DFT results

formula; case; method; remark; result
silicon–carbon bond scission by the NH2O⁻ ion in water for SiC or SiCO modeled as the cluster Si(OH)F2-CH2SiH3; microsolvated by 3 extra waters, 1 mol/L etchant, associative route; ωB97M-V/SMD//B3LYP-D4; "this method missed its lab check; the change with temperature is unreliable"; "activation free energy at 80 °C (largest rise from the reactants or any earlier minimum, on or off the pathway) 118.9 kJ mol⁻¹; log₁₀(k_TST/s⁻¹) per bond (80 °C, [etchant] = 1 M) -4.7"
reaction Hf(N(CH3)2)2* + H* → Hf(N(CH3)2)* + HN(CH3)2* on Hf/N-terminated HfN(100); -; r2SCAN+rVV10//rev-vdW-DF2; this method puts whole depositions too far uphill; ΔEr (each adsorbed species calculated separately) 1.95 eV